transition-state theory on optB88-vdW//r2SCAN+rVV10 gives the reaction O-H* + GaMe3 → O-GaMe2* + CH4 (GaMe3 = trimethylgallium) at a full inhibitor layer of aniline (bound by aniline + OH* → C6H6N* + H2O; 4.2 per nm²), less one molecule per cell, on amorphous HfO$_{2}$ with 6.7 OH per 100 Å² of surface (10 Pa gas pressure, 1.19 nm² cell) (remark: not checked against measurements; one patch of a glass that a learned potential made; with estimated vibrations) an Arrhenius activation energy E$_{a}$ with the adsorbed state as initial state, T = 250 °C of 0.51 eV, a log10 of the first-order rate constant for reaction of the adsorbed species, in s⁻¹, at 250 °C of 3.7, a log10 of the rate constant of the reverse reaction in s⁻¹ at 250 °C of -7.7, a −k$_{B}$ d ln k$_{des}$/d(1/T) of the gaseous product at 250 °C of 0.11 eV, a decadic logarithm of the rate constant for release of the gaseous product from the surface in s⁻¹ at 250 °C of 11.6 and a log10 γ (γ = reaction probability per collision) at 250 °C of -5.8.